Computed values

* CrAg$_{2}$Br$_{6}$ (R$\bar{3}$), atomically thin sheet, 2-layer: DFT-HSE06 (remark: doubtful: the run may have ended in a false, metastable or unconverged electronic or spin state) largest on-site spin moment 3.072 Bohr magnetons